Computed values

With sX-LDA, we obtain for GeSi2Sn(100) surface in Ama2 (slab thickness 12.1 Å, H-passivated) a calculated bandgap energy of 0.86 eV.